La(BF₄)F₂ (space group P2₁) by r2SCAN+rVV10 → volume 13 Å³ per atom